First-principles data

Calculations on MoCl5 adsorbed on a full inhibitor layer of aniline (bound by aniline + OH* → C6H6N* + H2O; 2.7 per nm²) on amorphous MoO3 with 4.1 OH per nm² (a model of molybdenum's native oxide) (1.46 nm² cell) with r²SCAN+rVV10 (remark: not checked against measurements; one patch of a glass that a learned potential made) yield an E_ads of the molecule (negative = bound) of -1.17 eV. With r²SCAN+rVV10, we obtain for MoO2Cl2 adsorbed on a full inhibitor layer of (dimethylamino)trimethylsilane (bound by SiMe3(NMe2) → SiC5H14N* + ½ H2; 2.0 per nm²), less one molecule per cell, on clean (110) facet of W (1.48 nm² supercell) (remark: not checked against measurements; the adsorbed precursor has a lower state, perhaps behind a barrier) an E_ads of the molecule (negative = bound) of -5.13 eV. With optB88-vdW//r²SCAN+rVV10, we obtain for MoCl5 adsorbed on a full inhibitor layer of 3-hexyne (bound by hexyne + H* → C6H11*; 2.7 per nm²), less one molecule per cell, on a-TiO₂ with an OH site density of 4.1 sites/nm² (1.46 nm² supercell) (remark: not checked against measurements; one patch of a glass that a learned potential made) an E_ads of the molecule (negative = bound) of -1.36 eV. With r²SCAN+rVV10, we obtain for MoO2Cl2 adsorbed on a full inhibitor layer of CF3COOH (bound by CF3COOH + OH* → C2O2F3* + H2O; 3.6 per nm²), less one molecule per cell, on a-Al₂O₃ with an OH site density of 7.2 sites/nm² (1.11 nm² supercell) (remark: not checked against measurements; one patch of a glass that a learned potential made; the slab has a lower form) an E_ads of the molecule (negative = bound) of -1.20 eV. Calculations on iodoethane adsorbed on bare Cu(111) (0.88 nm² cell) with optB88-vdW//r²SCAN+rVV10 (remark: not checked against measurements) yield an E_ads of the molecule (negative = bound) of -0.70 eV. Calculations on 1,2-ethanedithiol adsorbed on bare (100) face of TiN (1.16 nm² supercell) with rev-vdW-DF2//r²SCAN+rVV10 (remark: not checked against measurements; its electronic state is in doubt) yield an E_ads of the molecule (negative = bound) of -1.10 eV. With ωB97M-V//r²SCAN+rVV10, we obtain for bis(2,4-dimethylpentadienyl)ruthenium adsorbed on amorphous Ta2O5 with 4.7 OH per nm² (1.27 nm² cell) (remark: not checked against measurements; one patch of a glass that a learned potential made; the slab has a lower form) an E_ads of the molecule (negative = bound) of -1.49 eV. With rev-vdW-DF2//r²SCAN+rVV10, we obtain for MoF6 adsorbed on bare cubic TaN(100), distorted (1.54 nm² supercell) (remark: not checked against measurements; a structure isn't fully relaxed; its electronic state is in doubt; the ideal slab's distortion is peculiar to this cell) an E_ads of the molecule (negative = bound) of -4.92 eV. Calculations on dimethylbis(methylcyclopentadienyl)hafnium adsorbed on a-HfO₂ with an OH site density of 6.7 sites/nm² (1.19 nm² supercell) with HSE06-D3(BJ)//r²SCAN+rVV10 (remark: not checked against measurements; crowded by its periodic images; one patch of a glass that a learned potential made) yield an E_ads of the molecule (negative = bound) of -1.71 eV. With r²SCAN+rVV10, we obtain for (cyclopentadienyl)trimethoxohafnium adsorbed on methylated amorphous SiO₂ with 2.8 Si-CH₃/nm² and 1.4 OH/nm² (model of SiOCH) (1.45 nm² supercell) (remark: not checked against measurements; one patch of a glass that a learned potential made; the slab may have a lower form) an E_ads of the molecule (negative = bound) of -1.13 eV. Calculations on Mo(CO)6 adsorbed on a full inhibitor layer of 2,2,6,6-tetramethyl-3,5-heptanedione (enol) (bound by Hthd + NH2* → C11H19O2* + NH3; 1.7 per nm²) on amorphous Si₃N₄ with surface densities of 4.3 NH₂ and 4.3 NH per nm² (1.16 nm² supercell) with rev-vdW-DF2//r²SCAN+rVV10 (remark: not checked against measurements; one patch of a glass that a learned potential made; the slab has a lower form) yield an E_ads of the molecule (negative = bound) of -0.35 eV. With HSE06-D3(BJ)//r²SCAN+rVV10, we obtain for SiH4 adsorbed on Cl-terminated Si(100)-(2×1), one Cl per surface dimer atom (1.18 nm² supercell) (remark: not checked against measurements) an E_ads of the molecule (negative = bound) of -0.16 eV. With HSE06-D3(BJ)//r²SCAN+rVV10, we obtain for (dimethylamino)trimethylsilane adsorbed on H-passivated 4H-SiC(0001) with one H atom per top-layer Si (0.98 nm² supercell) (remark: not checked against measurements; on the hexagonally stacked one of this polytype's two terraces) an E_ads of the molecule (negative = bound) of -0.56 eV. Calculations on (2,4-dimethylpentadienyl)(ethylcyclopentadienyl)ruthenium adsorbed on a full inhibitor layer of 3-hexyne (bound by hexyne → C6H9* + ½ H2; 3.2 per nm²), less one molecule per cell, on clean (0001) facet of Ru (1.57 nm² supercell) with r²SCAN+rVV10 (remark: not checked against measurements) yield an E_ads of the molecule (negative = bound) of -0.63 eV. With r²SCAN+rVV10, we obtain for MoCl5 adsorbed on a full inhibitor layer of trimethoxy(propyl)silane (bound by Si(nPr)(OMe)3 + H* → SiC5H13O2* + CH4O; 2.3 per nm²) on hydroxylated monoclinic ZrO2(-111), with 4.5 bridging OH per nm² (1.33 nm² cell) (remark: not checked against measurements; includes a rearrangement of the surface) an E_ads of the molecule (negative = bound) of -0.48 eV. Calculations on MoO2Cl2 adsorbed on a full inhibitor layer of aniline (bound by aniline → aniline*; 1.8 per nm²), less one molecule per cell, on clean (111) facet of Pt (1.67 nm² supercell) with rev-vdW-DF2//r²SCAN+rVV10 (remark: not checked against measurements) yield an E_ads of the molecule (negative = bound) of -1.63 eV.